crystal; space group; system; method; remark; result
cubic In2O3; -; (V_In + Sn_In) complex, In sites: CN = 6 to O, d_avg = 2.18 Å, and CN = 6 to O, d_avg = 2.19 Å, M = 1 μB (q = +1), 0 μB (q = 0); DD-r2SCAN + one-dimensional multiphonon theory with HSE06 coupling; "one charge is never the lowest (negative U); the host also self-traps holes; from an extrapolated curve; such values missed their lab check badly, and real capture can be far faster"; direct non-radiative multiphonon capture cross-section for holes at 300 K, defect initially in charge state 0 1e-16 cm²
tetragonal P42/nmc HfO2 with Ca and W substituting 6.25% and 6.25% of the cations, respectively; -; relaxed lattice parameters and positions (zero stress), one Hf28Ca2W2O64 SQS, no configurational averaging; r2SCAN meta-GGA; "not checked against measurements; the tetragonal cell is distorted, and is tetragonal only on average"; mean high-frequency relative permittivity 4.70
C54-TiSi2(001), restructured from the clean surface, after adsorbing 3.8 S per nm²; -; reaction H2S(g) → S(surface) + H2(g), lateral cell area of 1.57 nm²; RPBE//r2SCAN+rVV10; "not checked against measurements; a rebuilt layer, which a real surface needn't reach"; ΔEr averaged over coverage from 0 to this value -1.50 eV
a-In–Ga–Zn–O with cation ratio In:Ga:Zn = 1:3:2; -; "Zn atom (bonded to 4 O; 2.77 Å from the defect) at an O vacancy with one H 3.9 Å away (charge -1; as H on metal; the missing O was bonded to 1 Ga and 3 Zn; the metals nearest to the vacant site are Ga at 1.6 Å, Zn at 1.6 Å, Ga at 2.0 Å, Ga at 3.2 Å and Ga at 3.3 Å)"; r2SCAN meta-GGA; "such values missed their lab check; a learned potential made the glass; it may ionize in a larger cell; metals trap two of the electrons, and in HSE06 such forms are almost never as stable as charge +1"; "nuclear quadrupole coupling constant C_Q of ⁶⁷Zn -21.7 MHz; quadrupole asymmetry parameter η 0.23"
amorphous In-Ga-O with In:Ga = 1:2; -; O vacancy holding two H (charge +2); r2SCAN meta-GGA; "not checked against measurements; a learned potential made the glass; with the core hole its sign may differ; some sites aren't minima in HSE06; some sites include a lasting rearrangement of the glass"; scatter (1σ) of the initial-state O 1s binding-energy shift among 8 sites, each averaged over the non-hydroxyl O within 4 Å of the defect, relative to the same atoms without it 0.06 eV
In diffusion along the coincidence-site-lattice interface between Cu(111) and N-terminated WC-structured TaN(0001); -; 4:3 coincidence cell, rotation angle 30°, TaN strained by -0.6% and -0.6%; r2SCAN meta-GGA; "this method missed its lab check; an idealized interface"; "activation energy for diffusion along [-101] (including any defect formation energy) 0.82 eV; activation energy for diffusion along [1-21] (including any defect formation energy) 0.82 eV; activation energy in the easiest direction minus the bulk value -0.87 eV; minimum Qgb plus segregation energy, relative to lattice diffusion -0.86 eV"
sinoite (Si2N2O); -; (N_O + N_O) complex, charge +1, spin 1/2, about Cs symmetry, nucleus: N with 3 Si at 1.71 to 1.74 Å, 3.66 Å from the atom with the most spin, mean of 2 alike; HSE06 hybrid DFT; -; "principal component of A(¹⁴N) with the smallest absolute value 2.40 MHz; ¹⁴N A-tensor eigenvalue of intermediate magnitude 2.45 MHz; A(¹⁴N) principal value (largest in magnitude) 4.33 MHz; core spin-polarisation contribution to the ¹⁴N Fermi contact term -0.48 MHz"
A-type La2O3; -; (Y_La + Al_La) complex, charge 0, C1 but nearly Cs symmetry, local vibrational mode: the highest of 4, mainly a stretch of O-Al; HSE06 at r2SCAN's lattice; its lab check passed, but had no case like this; harmonic vibrational wavenumber 694 cm-1
a-In–Ga–Zn–O with cation ratio In:Ga:Zn = 10:1:1; -; In atom (bonded to 5 O at 2.07 to 2.27 Å), melt-quench model no. 7, without defects; r2SCAN meta-GGA; "such values missed their lab check, which had only other elements; a learned potential made the glass"; "¹¹⁵In quadrupolar coupling constant C_Q 162 MHz; quadrupole asymmetry parameter η 0.51"
amorphous In-Zn-O with In:Zn = 2:1; -; "O atom (bonded to 3 In and 1 Zn; 3.80 Å from the defect) at an O vacancy (charge 0; the missing O was bonded to 1 In and 3 Zn; nearest metals Zn at 1.9 Å, In at 2.2 Å, Zn at 2.3 Å, Zn at 2.3 Å and In at 3.3 Å)"; HSE06 on r2SCAN geometries; "such values missed their lab check; a learned potential made the glass; includes a lasting rearrangement of the glass"; ¹⁷O quadrupole coupling C_Q (eQV_zz/h) -2.20 MHz
CH3Cl* → CH3* + Cl*, Al/Cu-terminated θ-CuAl2(101); -; -; harmonic transition-state theory on RPBE//rev-vdW-DF2; -; "log10(kf/s⁻¹) at 200 °C 3.5; log10(kf/s⁻¹) at 300 °C 5.0; log10(kf/s⁻¹) at 400 °C 6.0; log10 of the backward rate constant in site⁻¹ s⁻¹ at 300 °C and unit coverages -9.5; log10 of the reactive sticking probability at 300 °C -10.6"
α-Al2O3; R-3c; Ta_i, spin magnetic moments of 2 and 1 μB in charge states -1 and -2, respectively, metastable in charge state -1; DD-r2SCAN; one charge is never the lowest (negative U); "generalized coordinate change ΔQ, charge states -1/-2 2.04 amu^½ Å; peak atomic displacement for the -1/-2 charge-state pair 0.16 Å"
amorphous In-Ga-Zn oxide (In:Ga:Zn = 3:1:1); -; "In atom (bonded to 5 O; 3.43 Å from the defect) at interstitial H (charge -1; as H on metal; nearest metals Zn at 1.6 Å, In at 1.9 Å, In at 3.0 Å, In at 3.4 Å and In at 3.5 Å)"; HSE06 on r2SCAN geometries; "such values missed their lab check, which had only other elements; a learned potential made the glass; usually not the lowest form at this charge"; ¹¹⁵In quadrupolar coupling constant C_Q -276 MHz
hydroxylated monoclinic HfO2(-111), with 2.3 terminal OH and 2.3 bridging OH per nm²; -; band of the Ta-Cl stretch of Cl bonded to Ta (one mode per cell) at the reacting site after the step O-H* + TaCl5 → O-TaCl4* + HCl, 1.3 nm² cell; rev-vdW-DF2; "not checked against measurements; the product may have lower forms"; IR intensity per cell from the dynamic dipole normal to the surface 43 km/mol
TiAl3; I4/mmm; isolated 1.83 nm thick (112) slab, Al3Ti-type (D0₂₂), slab of 8 atomic layers; PBEsol on rescaled r2SCAN geometries; this method missed its lab check on elements' work functions; work function 4.18 eV
the gas-phase protolysis GeCl4 + HBr → GeBrCl3 + HCl; -; -; transition-state theory with Eckart tunneling on PBE0-D3(BJ)//ωB97X-D3(BJ); the same calculation in ωB97M-V missed its lab check on rates; "log10 of the high-pressure-limit rate constant (cm³ molecule⁻¹ s⁻¹) at 100 °C -29.5; log10 of the high-pressure-limit rate constant (cm³ molecule⁻¹ s⁻¹) at 200 °C -25.9; log10 of the high-pressure-limit rate constant (cm³ molecule⁻¹ s⁻¹) at 300 °C -23.6; log10 of the high-pressure-limit rate constant (cm³ molecule⁻¹ s⁻¹) at 400 °C -21.9"
amorphous In-Ga-O with In:Ga = 2:1; -; "O atom (bonded to 3 In and 1 Ga; 3.65 Å from the defect) at interstitial H (charge -1; as H on metal; nearest metals In at 1.8 Å, In at 2.0 Å, Ga at 2.4 Å, Ga at 3.3 Å and Ga at 3.6 Å)"; r2SCAN meta-GGA; "not checked against measurements; a learned potential made the glass; usually not the lowest form at this charge; without the cell's charged background, about 0.2 eV higher per unit of positive charge; with the core hole its sign may differ"; "initial-state O 1s core-level binding energy shift relative to the O average in the defect-free film -0.11 eV; O 1s binding energy shift without final-state effects, relative to the same atom in the absence of the defect 0.18 eV"
Mo3Si; Pm-3n; isolated [110] nanowire with a diameter of 0.87 nm, made, Mo21Si7 per period, 28 atoms in total; r2SCAN meta-GGA; -; "mean bond-length relaxation (d_relaxed − d_ideal)/d_ideal from the ideal cut -2.8 %; maximum wire width measured from nucleus to nucleus 7.9 Å"
AlH(CH3)2 on EtCp-precovered (3.0 nm⁻²) Al/Ni-terminated NiAl(110); -; simulation cell of 1.64 nm² in the surface plane; rev-vdW-DF2; -; "shortest interfacial Al–Ni bond, adsorbate Al to surface Ni 2.46 Å; shortest bond from adsorbate Al to surface Al 2.87 Å; shortest interfacial H–Ni bond, adsorbate H to surface Ni 1.56 Å; d_max(Al-C) within the adsorbate 2.03 Å; Al–H bond distance in the adsorbate 1.88 Å"
rutile SnO2; P4_2/mnm; (Nb_Sn + Ga_Sn) complex, charge +1, spin 1/2, about Cs symmetry, nucleus: O with 1 Ga at 1.96 Å and 2 Sn at 2.09 to 2.10 Å, 2.78 Å from the atom with the most spin, mean of 2 alike; HSE06 hybrid DFT; -; "oxygen-17 hyperfine interaction tensor eigenvalue closest to zero 1.32 MHz; ¹⁷O HFC principal value Aii (second largest in magnitude) 1.48 MHz; ¹⁷O principal hyperfine coupling constant (largest in magnitude) -13.2 MHz; core-polarization contribution to the ¹⁷O isotropic hyperfine coupling constant 3.81 MHz"
bare β-Ga2O3(010); -; ordered monolayer of the thiol C8H18S (R-SH → RS* + H*, R = octyl, H* on a surface anion), 1.46 molecules per nm², 1 per cell; r2SCAN+rVV10 on rev-vdW-DF2 geometries; "this kind of calculation missed its lab check; such changes were mostly too negative"; work function shift relative to the uncoated surface, from the vacuum potential step in the absence of band bending -1.32 eV
InAs:Hg (F-43m, N_Hg = 2.8×10²⁰ cm⁻³, 1.56% of In sites); -; regular array of uncharged dopant atoms, r2SCAN+rVV10-optimized cell of the undoped host, spin-orbit effects omitted; LAK on r2SCAN geometries; the same calculation in HSE06 missed its lab check; "calculated change in Eg on adding as many holes to the undoped host in jellium 0.002 eV; shift of the absorption edge to higher energy in the dopant-free host with the same number of holes in jellium 0.242 eV; conductivity effective mass of the undoped host with an equal hole concentration in jellium 0.484 m0; ħω_p (unscreened, undoped host with jellium background, equal hole density) 0.890 eV"
(100) surface of TiN, initially bare, with 5.6 hydrogen atoms added per square nanometer; -; recoil ejection of NH2 from the surface, COM kick to NH2 along the outward normal, 2 N-Ti bonds to slab, group's N at depth 0.71 Å from topmost atom, A_cell = 0.71 nm², T = 0 K; r2SCAN molecular dynamics; not checked against measurements; "estimated outward kinetic energy of the ejected NH2 after a recoil of 4.055 eV 0.13 eV; estimated outward kinetic energy of the ejected NH2 after a recoil of 5.963 eV 2.01 eV"
a-In–Ga–Zn–O with cation ratio In:Ga:Zn = 1:1:2; -; "In atom (bonded to 5 O; 3.35 Å from the defect) at interstitial H (charge -1; as H on metal; nearest metals Zn at 1.7 Å, Ga at 1.7 Å, Zn at 2.6 Å, Ga at 3.2 Å and In at 3.3 Å)"; HSE06 on r2SCAN geometries; "such values missed their lab check, which had only other elements; a learned potential made the glass; usually not the lowest form at this charge; includes a lasting rearrangement of the glass"; ¹¹⁵In quadrupolar coupling constant C_Q 224 MHz
reaction Mn(NH2)(CO)3(g) + e⁻ → Mn(CO)3⁻(g) + NH2(g); -; -; ωB97M-V//ωB97X-D3(BJ); "not checked against measurements; the double hybrid and the other functionals disagree; a ground state's spin is unsure; spin-contaminated"; reaction threshold energy from thermochemistry at 0 K 2.19 eV
amorphous Si3N4 with NH2 and NH surface densities of 4.3 and 4.3 nm⁻²; -; etch step (*N)2(*NH)SiF + HF(g) + HF(g) → (*N)2SiF2 + *NH2 + HF(g) (HF breaking the Si-N back bond (to *NH), with a second HF as the proton's relay), Si site with initial bond lengths Si-F 1.61 Å and Si-N 1.70, 1.78, 1.82 Å, breaking the 1.70 Å bond, 1.16 nm² cell; transition-state theory on rev-vdW-DF2//r2SCAN+rVV10; "r2SCAN+rVV10 missed its lab check on barriers; a higher saddle may lie on the way; a proton is already shared or passed in the adsorbed state; its edge-sharing tetrahedra may be unusually reactive; one patch of a glass that a learned potential made; one site of one small amorphous model; the path runs on past a lower adduct; the products lie above the transition state; the saddle covers only a later part of the step; the surface is metastable, as it has a lower form"; "log10 of the rate constant in s⁻¹ for reaction from the adsorbed state at 25 °C -28.3; log10 of the rate constant in s⁻¹ for reaction from the adsorbed state at 250 °C -10.4; log10 of the rate constant in s⁻¹ for reaction from the adsorbed state at 600 °C -0.9"
Ta2N; P-31m; Bi_N, lowest-energy inequivalent site; optB86b-vdW on r2SCAN geometries; not checked against measurements; solution energy of Bi relative to bulk Bi and N2 12.02 eV
CoSi2; Fm-3m; Hf on Si's site near Si on Co's site; RPBE + defect scattering theory; not checked against measurements; residual resistivity per atomic percent in the dilute limit 16.5 μΩ cm per at.%
gaseous Al(MeCp)Me2; -; name: dimethyl(methylcyclopentadienyl)aluminium; G0W0@ωB97X-D3(BJ)//ωB97X-D3(BJ); not checked against measurements; "ionization energy of occupied level 14, counted from the highest, degenerate levels grouped 17.9 eV; ionization energy of occupied level 15, counted from the highest, degenerate levels grouped 18.2 eV; ionization energy of occupied level 16, counted from the highest, degenerate levels grouped 21.3 eV; ionization energy of occupied level 17, counted from the highest, degenerate levels grouped 21.7 eV; ionization energy of occupied level 18, counted from the highest, degenerate levels grouped 22.6 eV; ionization energy of occupied level 19, counted from the highest, degenerate levels grouped 24.1 eV"
SiC; F-43m; interstitial Na at the Si core of the 90° Shockley partial, Burgers vector 1/6⟨112⟩, line along ⟨110⟩, glide plane (111), core structure: glide set, with the double-period reconstruction, one defect per 12.3 Å of line; r2SCAN meta-GGA; this method missed its lab check in Si; "defect–dislocation binding energy at EF = EV + 0.52 eV, positive for attraction 3.21 eV; defect–dislocation binding energy at EF = EV + 1.72 eV, positive for attraction 3.21 eV"
clean (100) surface of germanium with p(2×2) ordering of buckled dimers; -; C atom (bonded to O and 2 C, and to Ge of the surface) of intact adsorbed hexafluoroacetylacetone (enol), coverage 0.78 × 10¹⁴ cm⁻²; PBEsol ΔSCF on r2SCAN+rVV10 geometries; its lab check passed, but had no case like this; C 1s BE (vs. E_vac of the adsorbate-free surface, one-point calibration to experiment) 290.88 eV
zircon (ZrSiO4); -; Ag_i; G0W0 from r2SCAN + r2SCAN relaxation energies; "a lower state may be missing; less sure for a partly filled d or f shell; the carriers may be the host's own; an unsure finite-size correction; the host's gap may be too narrow; not converged with the cell's size; not checked against measurements"; (3+/2+) CTL above the VBM 0.41 eV